r²SCAN run on RbN in P4/nmm finished: theoretical density = 2.25 g/cc, energy above the lowest-energy combination of other phases = 16 meV per atom, cohesive energy (E_coh) = 2.89 eV/atom, total DOS at the Fermi energy = 0.41 per eV per atom
r²SCAN run on zinc orthotellurate in C2/c finished: theoretical density = 6.15 g/cc, cohesive energy (E_coh) = 3.84 eV/atom
r²SCAN run on KBa2BiFe4O10 in P63mc finished: theoretical density = 5.25 g/cc, energy above the lowest-energy combination of other phases = 52 meV per atom, cohesive energy (E_coh) = 4.99 eV/atom
r²SCAN run on VMn6C3 in P63mc finished: theoretical density = 6.95 g/cc, energy above the lowest-energy combination of other phases = 148 meV per atom, cohesive energy (E_coh) = 4.72 eV/atom, total DOS at the Fermi energy = 0.45 per eV per atom
r2SCAN+rVV10 run on Ti3CTe in P4/nmm finished: theoretical density = 6.15 g/cc, energy above the lowest-energy combination of other phases = 299 meV per atom, cohesive energy (E_coh) = 5.51 eV/atom, total DOS at the Fermi energy = 0.63 per eV per atom
r²SCAN run on alpha-ThSi2-type lanthanum disilicide finished: theoretical density = 4.94 g/cc, cohesive energy (E_coh) = 5.13 eV/atom, total DOS at the Fermi energy = 0.445 per eV per atom [measured: density = 5.14 g/cm³ (X-ray)]
HSE06 run on CsRuO2 in I-42d finished: theoretical density = 5.97 g/cc, energy above the lowest-energy combination of other phases = 355 meV per atom
r²SCAN run on SrNb2 in Cmcm finished: theoretical density = 4.88 g/cc, energy above the lowest-energy combination of other phases = 53 meV per atom, cohesive energy (E_coh) = 4.83 eV/atom, total DOS at the Fermi energy = 1.01 per eV per atom
PBEsol run on Ti5VCrBi in Pmm2 finished: theoretical density = 7.09 g/cc, energy above the lowest-energy combination of other phases = 153 meV per atom, total DOS at the Fermi energy = 1.48 per eV per atom
r2SCAN+U run on NiSc2O5 in P-1 finished: theoretical density = 4.18 g/cc, energy above the lowest-energy combination of other phases = 83 meV per atom
r2SCAN+U run on Mg2VO3 in C2/m finished: theoretical density = 4.28 g/cc, energy above the lowest-energy combination of other phases = 0 meV per atom
r²SCAN run on LiCa4AuSi2 in I4/mcm finished: theoretical density = 3.69 g/cc, energy above the lowest-energy combination of other phases = 87 meV per atom, cohesive energy (E_coh) = 3.34 eV/atom, total DOS at the Fermi energy = 0.36 per eV per atom
r2SCAN+rVV10 run on InAlSnO5 in P2/m finished: theoretical density = 6.32 g/cc, energy above the lowest-energy combination of other phases = 37 meV per atom, cohesive energy (E_coh) = 5.36 eV/atom
r2SCAN+rVV10 run on GaCrMoTe4 in P3m1 finished: theoretical density = 6.29 g/cc, energy above the lowest-energy combination of other phases = 165 meV per atom, cohesive energy (E_coh) = 3.48 eV/atom, total DOS at the Fermi energy = 0.40 per eV per atom
r²SCAN run on Mn3FeGe3 in C2/m finished: theoretical density = 6.96 g/cc, energy above the lowest-energy combination of other phases = 47 meV per atom, cohesive energy (E_coh) = 3.83 eV/atom, total DOS at the Fermi energy = 0.31 per eV per atom
r²SCAN run on Cu4TaO4 in P2 finished: theoretical density = 7.16 g/cc, energy above the lowest-energy combination of other phases = 52 meV per atom, cohesive energy (E_coh) = 5.28 eV/atom, total DOS at the Fermi energy = 0.03 per eV per atom